DFT results

Q: What does TASK give for the (100) face of tetragonal CaIrSn in P4/nmm (11.0 Å thick film)?
A: The work function is 2.99 eV.

Task: estimate the DFT-LDA result for the (100) surface of Ca2Bi3 in C2/m (12.0 Å film).
Answer: work function 4.48 eV

Task: estimate the hybrid DFT (HSE06) result for a film, in (110) orientation, of CaLaZnIn (about 8 Å thick, with strontium in place of the outermost calcium).
Answer: work function 3.19 eV

Q: What does DFT (PBEsol) give for the (311) face of Cu3Au-type PtCu3 (5.5 Å thick film)?
A: The work function is 4.88 eV.

Task: estimate the DFT (r2SCAN) result for the (110) face of cubic TaIrGe in F-43m (8.4 Å thick film).
Answer: work function 4.44 eV

Q: What does DFT (PBEsol) give for a (10-10) film of Hf2Si (about 12 Å thick, with Zr for the outermost Hf)?
A: The work function is 3.77 eV.

Task: estimate the optB88-vdW result for the (100) surface of ScRh2Si in I4/mmm (8.2 Å film).
Answer: work function 4.16 eV

Task: estimate the HISS result for the (100) face of orthorhombic SrNbO3 in Pnma (11.3 Å thick film).
Answer: work function 2.71 eV

Task: estimate the DFT (PBEsol) result for the (10-11) surface of Y4Pd2Ag in R-3m (8.4 Å film).
Answer: work function 2.86 eV

Q: What does GAM give for the (10-11) surface of ScInO in R-3m (11.8 Å film)?
A: The work function is 3.42 eV.

Task: estimate the DFT (r2SCAN) result for vanadium at the tungsten position in a sheet of WMoS3Se (on 1 of 6 sublattice sites) (remark: doubtful).
Answer: work function 6.02 eV

Q: What does DFT (r2SCAN) give for the (010) face of orthorhombic YNiGa in Pnma (6.4 Å thick film)?
A: The work function is 3.87 eV.